| Compound | Space group | Case | Method | Remark | Result | observed |
|---|---|---|---|---|---|---|
| In1 N1 Ti2 | #194 | - | DFT-r2SCAN | - | ρph(300 K) in the ab plane 33.11 μΩ·cm; ρph(300 K) along c 36.47 μΩ·cm; electron-phonon coupling parameter 0.454; electron mean free path at 300 K 6.436 nm | - |
| Rh5Sn | R32 | - | DFT-r2SCAN | - | ρph(300 K) in the ab plane 73.43 μΩ·cm; ρph(300 K) along c 72.51 μΩ·cm; electron-phonon coupling parameter 0.621; electron mean free path at 300 K 1.730 nm | - |
| Se1 Si1 Y2 | #141 | - | DFT-r2SCAN | doubtful | ρph(300 K) in the ab plane 38.34 μΩ·cm; ρph(300 K) along c 34.79 μΩ·cm; electron-phonon coupling parameter 0.109; electron mean free path at 300 K 20.97 nm | - |
| C1 Si1 Ta1 V1 | #164 | - | DFT-r2SCAN | - | ρph(300 K) in the ab plane 21.47 μΩ·cm; ρph(300 K) along c 24.76 μΩ·cm; electron-phonon coupling parameter 0.390; electron mean free path at 300 K 7.622 nm | - |
| BaPd2Au4 | I4/mmm | - | DFT-r2SCAN | - | ρph(300 K) in the ab plane 16.95 μΩ·cm; ρph(300 K) along c 38.14 μΩ·cm; electron-phonon coupling parameter 0.199; electron mean free path at 300 K 15.99 nm | - |
| Mo1 Pd1 Zn2 | #123 | - | DFT-r2SCAN | - | ρph(300 K) in the ab plane 14.91 μΩ·cm; ρph(300 K) along c 15.94 μΩ·cm; electron-phonon coupling parameter 0.497 | - |
| Nb2GaC | R3m | - | DFT-r2SCAN | - | ρph(300 K) in the ab plane 14.98 μΩ·cm; ρph(300 K) along c 77.01 μΩ·cm; electron-phonon coupling parameter 0.425; electron mean free path at 300 K 6.866 nm | - |
| C2 Hf1 V2 | #166 | - | DFT-r2SCAN | - | ρph(300 K) in the ab plane 19.98 μΩ·cm; ρph(300 K) along c 24.99 μΩ·cm; electron-phonon coupling parameter 0.235; electron mean free path at 300 K 9.744 nm | - |
| Cu1 La2 Si3 | #187 | on the lattice of La2AgSi3 | DFT-r2SCAN | - | ρph(300 K) in the ab plane 29.63 μΩ·cm; ρph(300 K) along c 318.9 μΩ·cm; electron mean free path at 300 K 4.809 nm | - |
| P1 Zr1 | #160 | - | DFT-r2SCAN | doubtful | ρph(300 K) in the ab plane 30.83 μΩ·cm; ρph(300 K) along c 78.62 μΩ·cm; electron-phonon coupling parameter 0.129; electron mean free path at 300 K 12.70 nm | - |
| 4H-Cu | #194 | - | DFT-r2SCAN | - | ρph(300 K) in the ab plane 2.018 μΩ·cm; ρph(300 K) along c 1.911 μΩ·cm; electron-phonon coupling parameter 0.141; electron mean free path at 300 K 36.28 nm | Cu (Fm-3m): resistivity = 1.75 μΩ cm (cold-worked), electron–phonon coupling constant = 0.13 (average over Fermi surface); Cu (fcc, Fm-3m): resistivity = 1.7 μΩ cm (293 K) |
| Al2 Ir1 Ru3 Ti2 | #119 | - | DFT-r2SCAN | - | ρph(300 K) in the ab plane 18.76 μΩ·cm; ρph(300 K) along c 12.93 μΩ·cm; electron-phonon coupling parameter 0.230; electron mean free path at 300 K 9.723 nm | - |
| Au1 Ca4 Ga1 | #123 | - | DFT-r2SCAN | - | ρph(300 K) in the ab plane 24.44 μΩ·cm; ρph(300 K) along c 21.37 μΩ·cm; electron-phonon coupling parameter 0.356; electron mean free path at 300 K 10.77 nm | - |
| Co1 Ir2 Si6 | #164 | - | DFT-r2SCAN | - | ρph(300 K) in the ab plane 19.74 μΩ·cm; ρph(300 K) along c 45.52 μΩ·cm; electron-phonon coupling parameter 0.734; electron mean free path at 300 K 5.361 nm | - |
| BaCaCu2Si2 | P-3m1 | - | DFT-r2SCAN | - | ρph(300 K) in the ab plane 16.63 μΩ·cm; ρph(300 K) along c 75.90 μΩ·cm; electron-phonon coupling parameter 0.396; electron mean free path at 300 K 6.021 nm | - |
| Ca2 La1 Ni1 | #99 | - | DFT-r2SCAN | - | ρph(300 K) in the ab plane 36.13 μΩ·cm; ρph(300 K) along c 66.24 μΩ·cm; electron-phonon coupling parameter 0.338; electron mean free path at 300 K 5.996 nm | - |
| N1 Sc3 | #167 | - | DFT-PBEsol | - | ρph(300 K) in the ab plane 124.0 μΩ·cm; ρph(300 K) along c 54.97 μΩ·cm; electron-phonon coupling parameter 0.442; electron mean free path at 300 K 1.942 nm | - |
| Hf3 Ni1 | #123 | - | DFT-r2SCAN | doubtful: differences from other cells or methods may come from unequal k-meshes, smearings or other settings | ρph(300 K) in the ab plane 60.40 μΩ·cm; ρph(300 K) along c 66.32 μΩ·cm; electron-phonon coupling parameter 0.807; electron mean free path at 300 K 2.209 nm | - |
| C2 Ta1 Y1 | #166 | - | DFT-r2SCAN | - | ρph(300 K) in the ab plane 44.34 μΩ·cm; ρph(300 K) along c 32.65 μΩ·cm; electron-phonon coupling parameter 0.404; electron mean free path at 300 K 8.038 nm | - |
| Ru2Rh | P63/mmc | - | DFT-r2SCAN | - | ρph(300 K) in the ab plane 8.654 μΩ·cm; ρph(300 K) along c 9.418 μΩ·cm; electron-phonon coupling parameter 0.463; electron mean free path at 300 K 6.448 nm | - |
| In1 Nb1 Ta2 | #123 | on the lattice of Zr2NbIn | DFT-PBEsol | - | ρph(300 K) in the ab plane 35.31 μΩ·cm; ρph(300 K) along c 87.84 μΩ·cm; electron-phonon coupling parameter 0.476; electron mean free path at 300 K 4.379 nm | - |
| Au2 Nb2 W1 | #139 | - | DFT-r2SCAN | - | ρph(300 K) in the ab plane 41.92 μΩ·cm; ρph(300 K) along c 29.62 μΩ·cm; electron-phonon coupling parameter 0.401; electron mean free path at 300 K 5.518 nm | - |
| Ga2 La1 Si2 | #164 | - | DFT-r2SCAN | - | ρph(300 K) in the ab plane 29.67 μΩ·cm; ρph(300 K) along c 91.26 μΩ·cm; electron-phonon coupling parameter 0.558; electron mean free path at 300 K 5.404 nm | - |
| C1 O1 V2 | #160 | - | DFT-r2SCAN | doubtful | ρph(300 K) in the ab plane 54.44 μΩ·cm; ρph(300 K) along c 123.5 μΩ·cm; electron-phonon coupling parameter 1.416; electron mean free path at 300 K 1.296 nm | - |
| Al3 Cu3 Rh2 | #189 | - | DFT-r2SCAN | - | ρph(300 K) in the ab plane 11.93 μΩ·cm; ρph(300 K) along c 15.37 μΩ·cm; electron-phonon coupling parameter 0.313; electron mean free path at 300 K 10.49 nm | - |
| Cu3 Ni1 | #123 | - | DFT-r2SCAN | - | ρph(300 K) in the ab plane 3.090 μΩ·cm; ρph(300 K) along c 2.950 μΩ·cm; electron-phonon coupling parameter 0.133; electron mean free path at 300 K 26.11 nm | Cu0.75Ni0.25 (alloy, Fm-3m): resistivity = 30.6 μΩ cm (polycrystal, 293 K, annealed, nominal composition) |
| Ti2C | P42/mnm | on the lattice of Zr2C | DFT-r2SCAN | - | ρph(300 K) in the ab plane 112.8 μΩ·cm; ρph(300 K) along c 60.35 μΩ·cm; electron-phonon coupling parameter 0.745; electron mean free path at 300 K 1.564 nm | - |
| Ga2 Mg1 Sr1 Zn2 | #164 | - | DFT-r2SCAN | - | ρph(300 K) in the ab plane 17.17 μΩ·cm; ρph(300 K) along c 27.69 μΩ·cm; electron-phonon coupling parameter 0.436; electron mean free path at 300 K 8.914 nm | - |
| Hf1 Pt1 Rh1 Zn1 | #119 | - | DFT-r2SCAN | - | ρph(300 K) in the ab plane 32.45 μΩ·cm; ρph(300 K) along c 3.612 μΩ·cm; electron-phonon coupling parameter 0.208; electron mean free path at 300 K 15.33 nm | - |
| Al2 C1 Ti6 | #189 | - | DFT-r2SCAN | - | ρph(300 K) in the ab plane 171.4 μΩ·cm; ρph(300 K) along c 18.56 μΩ·cm; electron-phonon coupling parameter 0.334; electron mean free path at 300 K 3.401 nm | - |
| Hf1 Rh6 Ta1 | #123 | - | DFT-r2SCAN | - | ρph(300 K) in the ab plane 8.723 μΩ·cm; ρph(300 K) along c 9.313 μΩ·cm; electron-phonon coupling parameter 0.264; electron mean free path at 300 K 11.86 nm | - |
| Au1 Ca1 Si1 | #129 | - | DFT-r2SCAN | - | ρph(300 K) in the ab plane 46.63 μΩ·cm; ρph(300 K) along c 111.9 μΩ·cm; electron-phonon coupling parameter 0.684; electron mean free path at 300 K 3.243 nm | - |